With PBEsol on r2SCAN geometries, we obtain for dissolved Sb in moly disilicide (I4/mmm) (Δμ_i ≤ 0 and vacancy E_f ≥ 0 as the only bounds on the rich limits, no limits from other compounds) (remark: not checked against measurements; may not be converged with the cell's size; this route is in doubt) a Q_int (equilibrium, Mo-rich, from the most stable site) of 8.94 eV and a Q_int (equilibrium, Si-rich, from the most stable site) of 8.04 eV.
Calculations on dissolved Sb in niobium subnitride (P-31m) (Δμ_i ≤ 0 and vacancy E_f ≥ 0 as the only bounds on the rich limits, no limits from other compounds) with optB86b-vdW on r2SCAN geometries (remark: not checked against measurements; a lower, disordered structure isn't counted; this route is in doubt) yield a Q_int (equilibrium, Nb-rich, from the most stable site) of 4.86 eV and a Q_int (equilibrium, N-rich, from the most stable site) of 6.43 eV.